{"formula": "thermal ALD of NbSi₂ on Si-terminated NbSi₂(101̄2) using Nb(CH₃)₃Cl₂ and then SiH₂Cl₂", "case": "doses: 10 Pa for 2 s then 100 Pa for 10 s, with 5 s purges", "xc": "a mean-field microkinetic model on rev-vdW-DF2 (worse than guessing on published processes)", "remark": "this model missed its lab check; the model has no sink for the precursor's carbon, so any that stays limits growth; some by-products' volatility is assumed; whether it grows is reversed if a metal atom can join or leave the film with one halogen; saturation is unsure, as dense layers rebuild the surface; no growth of NbSi2; that may be false, as this functional puts deposition too far uphill", "net Nb loading per cycle at T = 300 °C [atoms/nm²]": 0.028, "net Si loading per cycle at T = 300 °C [atoms/nm²]": 0.057}